| Compound | Symmetry | Case | Functional | Remark | Result |
|---|---|---|---|---|---|
| amorphous oxide with a metal composition of In:Ga:Zn = 1:4:1 | - | In atom (neighbours O at 2.14, 2.15, 2.16, 2.22 and 2.23 Å; nearest metal Ga at 3.00 Å; 4.3 Å from the defect) at an O vacancy (charge +1; the missing O was bonded to 1 In and 2 Ga; nearest metals In at 1.2 Å, Ga at 2.6 Å, Ga at 3.1 Å, Ga at 3.3 Å and Zn at 3.4 Å) | LAK on r²SCAN geometries | a learned potential made the glass; this form is never the stable one in HSE06 | site-projected s spin magnetisation (PAW sphere) 0.002 electrons; p-electron spin moment of the atom within its PAW sphere 0.000 electrons; nd↑ − nd↓ in the atom's PAW sphere 0.001 electrons |
| a-InGaZnO₄ obtained at a quenching rate of 270 K ps⁻¹ | - | 11 O atoms (those within 4 Å of the defect) at an O vacancy (charge +2; the missing O was bonded to 1 In and 2 Zn; nearest metals Zn at 2.6 Å, Zn at 2.7 Å, In at 3.1 Å, Zn at 3.5 Å and Ga at 3.6 Å) | r2SCAN | not checked against measurements; a learned potential made the glass; includes a lasting rearrangement of the glass; without the cell's charged background, about 0.2 eV higher per unit of positive charge | initial-state contribution to the mean oxygen 1s binding-energy shift from the same atoms in the absence of the defect 0.15 eV |
| CF₄ adsorbed on the (0001) face of β-Si₃N₄ carrying 6.0 × 10¹⁴ cm⁻² OH and 6.0 × 10¹⁴ cm⁻² NH | - | coverage 0.67 per nm², intact | r²SCAN+rVV10 | not checked against measurements; the surface is metastable, as it has a lower form | adsorption energy E_ads (negative = exothermic) -0.29 eV |
| amorphous ternary oxide containing indium and zinc in a mole ratio of 5 to 1 | - | O atom (neighbours In at 2.16 Å (which has 6 O), In at 2.17 Å (5 O), In at 2.30 Å (5 O), In at 2.34 Å (6 O); 3.08 Å from the defect) at an O vacancy (charge +1; the missing O was bonded to 1 In and 2 Zn; nearest metals Zn at 1.8 Å, In at 2.0 Å, Zn at 2.3 Å, In at 3.1 Å and In at 3.6 Å) | LAK on r²SCAN geometries | not checked against measurements; a learned potential made the glass; it may ionize in a larger cell; this form is never the stable one in HSE06 | isotropic hyperfine interaction constant of the ¹⁷O nucleus -50.4 MHz; principal ¹⁷O hyperfine coupling constant of smallest magnitude -42.9 MHz; principal ¹⁷O HFCC (middle in magnitude) -43.1 MHz; principal ¹⁷O hyperfine coupling constant of largest magnitude -65.1 MHz |
| bare Ru(0001) | - | reaction Ru(tmm)(CO)3 → Ru(tmm)(CO)2* + CO* (Ru(tmm)(CO)3 = tricarbonyl(trimethylenemethane)ruthenium) at a full inhibitor layer of methanethiol (bound by MeSH → CH3S* + ½ H2; 6.3 per nm²), less one molecule per cell,, 1.57 nm² cell | r²SCAN+rVV10 | the inhibitors move aside, over an unknown barrier | shorter reacting Ru–C bond distance at the saddle point 1.94 Å; transition-state Ru-C distance of the reacting pairs, longer of the two 2.53 Å; transition-state Ru–Ru distance between the reacting atoms 2.77 Å |
| second transition state in the aqueous cleavage of the Si-Si bond of SiH2(OH)-SiH2SiH3 (a cluster model of silicon) by OH⁻ | - | 3 further explicit waters, etchant at 1 mol/L, associative path; at this point: Si-Si breaks | B3LYP-D4/C-PCM | - | silicon–silicon separation along the bond to the leaving group 2.897 Å; imaginary frequency magnitude 73 1/cm |
| clean (0001) facet of Co | - | reaction Ru(tmm)(CO)3 → C7H5O3Ru* + H* (by C-H scission; Ru(tmm)(CO)3 = tricarbonyl(trimethylenemethane)ruthenium) at a full inhibitor layer of acetic acid (bound by AcOH → C2H3O2* + ½ H2; 6.8 per nm²), less one molecule per cell,, 1.47 nm² cell, gas at 10 Pa | transition-state theory on r²SCAN+rVV10 | not checked against measurements; an unconfirmed saddle; the inhibitors move aside, over an unknown barrier; the top may be a constrained point on the way into the layer; with estimated vibrations | kB T² d ln k/dT for the reaction from the adsorbed state at 250 °C 1.09 eV; base-10 logarithm of the Arrhenius A factor for reaction from the adsorbed precursor state in s⁻¹ at 250 °C 12.2; decadic logarithm of the rate coefficient in s⁻¹ for reaction out of the adsorbed state at 250 °C 1.7; common logarithm of the rate coefficient for the reverse process (per second) at 250 °C 9.0; log10 of the fraction of impinging molecules that react at 250 °C -12.1 |
| zinc-blende gallium(III) arsenide | F4̄3m | Moᵢ | DD-RSH-CAM | a lower state may be missing; this method missed its lab check on levels | 0–0 transition energy for hole capture starting from charge state 0 0.86 eV; reorganisation energy λ for hole capture by a centre of charge 0 0.18 eV; mean energy of the phonons coupled to hole capture by a centre of charge 0 25 meV; lower-bound Huang-Rhys factor for capture of a hole by the defect with charge 0 7.0; classical activation energy for non-radiative capture of a hole by the defect with charge 0 0.66 eV; free-to-bound emission peak (radiative hole capture, initial q = 0) 0.68 eV |
| breakup of the free C₂F₃⁻ ion into separated CF₂ and CF⁻ fragments | - | parent molecule: trifluorovinyl radical | ωB97M-V//ωB97X-D3(BJ) | not checked against measurements | dissociation energy at 0 K 4.64 eV |
| Ga₂O₃ (gallium(III) oxide) | C2/m | β-gallia-type structure, axes b < c < a, β = 104°, in uniaxial strain normal to (001), lateral lattice held | PBEsol | past the first instability in r2SCAN | true tensile stress at 15% strain 8.25 GPa |
| a-HfO₂ with a surface OH coverage of 6.7 per nm² | - | inhibitor layer of pivalic acid (bound by tBuCOOH + OH* → C5H9O2* + H2O), 1.19 nm² cell | r²SCAN+rVV10 | this method missed its lab check on layers' densities and losses; one patch of a glass that a learned potential made | ΔE per molecule added, θ = 0 → 0.8 nm⁻² -0.73 eV; ΔE per molecule added, θ = 0.8 → 1.7 nm⁻² -0.89 eV; ΔE per molecule added, θ = 1.7 → 2.5 nm⁻² -0.80 eV; ΔE per molecule added, θ = 2.5 → 3.3 nm⁻² -0.68 eV; ΔE per molecule added, θ = 3.3 → 4.2 nm⁻² 0.57 eV |
| monoclinic HfO₂(001)/amorphous SiO₂ stack | - | O atom (bonded to 2 Si at 1.61 to 1.62 Å with an angle of 130°; 6.7 Å into the amorphous SiO2 from the interface) in a stack | r²SCAN ΔSCF on HSE06 geometries | atoms' shifts narrowly missed their lab check; one small model of the interface; includes this model's interface dipole | shift in the oxygen 1s binding energy from its average in the interior of the monoclinic HfO₂ 1.80 eV |